First-principles data

Within rev-vdW-DF2, AlH(CH$_{2}$CHCH$_{2}$)_ads → Al(CH$_{2}$CHCH$_{2}$)_ads + H_ads on aluminum-terminated NiAl(100) (remark: this method missed its lab check) is found to have a reaction barrier measured from the adsorbed reactant of 0.43 eV.
Cl-adsorbed In$_{0.5}$Ga$_{0.5}$As(110) (θ = 2.7 Cl/nm², initially adsorbate-free surface) (surface area of 1.46 nm² per cell) was studied in r2SCAN+rVV10 (remark: a rebuilt layer, which a real surface needn't reach; from a provisional projection; the alloy is an ordered stand-in), where its mean chlorine–indium ICOHP for newly added chlorine bonded to 1 gallium and 1 indium equals -3.43 eV, its average ICOBI bond order of the Cl–In bonds of added Cl bonded to 1 Ga and 1 In equals 0.50, its mean Cl–Ga bond ICOHP for added Cl coordinated by 1 Ga and 1 In atoms equals -4.31 eV and its mean chlorine–gallium bond order ICOBI for newly added chlorine bonded to 1 gallium and 1 indium equals 0.58.
Within rev-vdW-DF2//r2SCAN+rVV10, initially clean NbN(100) after O-for-N substitution at 1.3 nm⁻² (surface area of 0.78 nm² per cell) (remark: a rebuilt layer, which a real surface needn't reach) is found to have an electronic work function of 4.23 eV and a change in surface work function compared with the surface before modification of 0.67 eV.
Within r2SCAN+rVV10//rev-vdW-DF2, the reaction N2H4* → 2 NH2* on Ir(111) precovered with 2.9 CH2CHCH2 per nm² (1.03 nm² cell) (remark: not checked against measurements) is found to have a reaction energy with each species adsorbed separately of -1.43 eV.
Within LAK ΔSCF on r2SCAN geometries, the nearest metal to an H on metal at an O vacancy holding one H (charge +1) in amorphous In-Ga-Zn-O (In:Ga:Zn = 4:1:1) (remark: not checked against measurements; a learned potential made the glass; without the cell's charged background, about 0.2 eV higher per unit of positive charge) is found to have a Ga 2p BE shift vs. the defect-free film's Ga mean (average of 6 Ga sites) of 0.15 eV, a minimum Ga 2p core-level shift (CLS) across 6 Ga sites, referenced to the mean Ga binding energy in the defect-free film of -0.03 eV and a highest gallium 2p binding-energy shift among the 6 sites occupied by gallium, with that element's mean in the defect-free film taken as zero of 0.54 eV.
CH₂C(O)CHCCCH* dissociation into CH₂C(O)CHCC* and CH* on Rh(100) was studied in rev-vdW-DF2 (remark: not checked against measurements), where its reaction energy with each species adsorbed separately equals -0.66 eV.
Within RPBE//rev-vdW-DF2, CH$_{2}$C(O)O* dissociation to CHC(O)O* + H* at the (111) surface of platinum is found to have a reaction barrier measured from the adsorbed reactant of 0.44 eV.
W on the Al site in wurtzite aluminum nitride (charge +1, spin 1, about C3v symmetry, nucleus: Al with 4 N at 1.86 to 1.92 Å, 2.96 Å from the atom with the most spin, mean of 3 alike) was studied in HSE (remark: the isotropic part lacks core polarization), where its smallest-magnitude principal component of A(²⁷Al) equals 16.5 MHz, its principal ²⁷Al hyperfine coupling of second-largest magnitude equals 17.2 MHz and its largest-magnitude principal component of A(²⁷Al) equals 19.4 MHz.
An In atom (bonded to 3 C, and to 3 Cu of the surface) of intact adsorbed InCp on bare Cu(111) slab (θ = 1.14 nm⁻²) was studied in RPBE ΔSCF on r2SCAN+rVV10 geometries (remark: not checked against measurements), where its core-level In 3d5/2 binding-energy shift (relative to In bonded to 5 C in gaseous InCp, after adding the adsorbate-free surface's work function) equals -1.62 eV.
Within r2SCAN+rVV10//rev-vdW-DF2, the reaction MoH2Cp2* → MoHCp2* + H* on Mo(110) precovered with 6.8 O per nm² (1.75 nm² cell) (remark: the same calculation in rev-vdW-DF2 missed its lab check on clean surfaces' barriers; an adsorbate's ring lies on the surface, and has nearly left its metal) is found to have a reaction barrier measured from the adsorbed reactant of 0.13 eV.
The band of the O-H stretch of OH bonded to Si (one mode per cell) at the reacting site before the step O-SiMe3* + BCl3 → O-BCl2* + SiMe3Cl (earlier: SiMe3(NMe2) binds at O-H and loses NMe2 as HNMe2) on alpha-cristobalite SiO$_{2}$ (101) surface carrying 4.9 × 10¹⁴ single silanols/cm² (in-plane cell area of 1.6 nm²) was studied in rev-vdW-DF2 (remark: such values missed their lab check in r2SCAN+rVV10), where its ω$_{harm}$ equals 3653 cm-1.
Within r²SCAN, a freestanding 0.7-nm-thick (01$\bar{1}$1)-oriented thin film of ditantalum nitride [P$\bar{3}$m1] (atomic layers: 9, termination: Ta on N (both surfaces), as-cut outer layer spacing: 0.18 Å) is found to have a DOS at E$_{F}$ of 0.454 states/(eV atom).
Within transition-state theory with Eckart tunneling on r2SCAN-D4//ωB97X-D3(BJ), the homogeneous gas reaction in which TiBr$_{4}$ and TiCl$_{4}$ swap ligands to yield TiBr$_{3}$Cl and TiBrCl$_{3}$ (remark: not checked against measurements) is found to have a common logarithm of the high-pressure limiting rate coefficient in cm³ molecule⁻¹ s⁻¹ at 100 °C of -17.8, a common logarithm of the high-pressure limiting rate coefficient in cm³ molecule⁻¹ s⁻¹ at 200 °C of -17.2, a common logarithm of the high-pressure limiting rate coefficient in cm³ molecule⁻¹ s⁻¹ at 300 °C of -16.8 and a common logarithm of the high-pressure limiting rate coefficient in cm³ molecule⁻¹ s⁻¹ at 400 °C of -16.5.
Within r2SCAN with half a core hole, an O atom (neighbours Ga at 1.88 Å (which has 4 O), In at 2.08 Å (5 O), Zn at 2.16 Å (4 O), In at 2.28 Å (6 O); 2.06 Å from the defect) at an O vacancy (charge +2; the missing O was bonded to 1 In, 1 Ga and 1 Zn; nearest metals Zn at 1.8 Å, Ga at 2.0 Å, In at 2.6 Å, In at 3.3 Å and In at 3.4 Å) in amorphous In-Ga-Zn-O (In:Ga:Zn = 3:1:2) (broadened by 1 eV, energy scale aligned to the experimental peak of ZnO) (remark: not checked against measurements; a learned potential made the glass; the structure isn't a minimum in HSE06) is found to have an absolute height of the 1st of 4 peaks in the oxygen K-edge absorption spectrum of 1.05 Mb, a cross section at the 2nd of 4 maxima in the O K-edge NEXAFS of 0.83 Mb, an absolute height of the 3rd of 4 oxygen K-edge absorption peaks of 0.95 Mb and an O K-edge NEXAFS peak height (absolute cross section, 4th of 4 peaks) of 0.77 Mb.
The Ti vacancy in anatase (titanium dioxide) (μ$_{tot}$(q = -1) = 1 μB, μ$_{tot}$(q = -2) = 0 μB, q = -1 in a metastable atomic configuration) was studied in DD-r2SCAN + one-dimensional multiphonon theory with HSE06 coupling (remark: one charge is never the lowest (negative U); the carrier changes its orbital on the way; such values missed their lab check badly, and real capture can be far faster), where its direct nonradiative multiphonon electron capture cross section at T = 300 K, initial charge state -1 equals 9.6e-15 cm².
NH$_{2}$-containing Si_3≡Si dangling-bond site near the Si$_{2}$N$_{2}$O/Si(001) interface (1.0 Å on the silicon side of interface no. 2) was studied in HSE (remark: one site in one model; shallow levels aren't counted; a lower structure may be missing; the passivant also bonds to other atoms; its depth differs with its charge), where its thermodynamically stable charge state across the entire band gap of Si equals 0.00 e.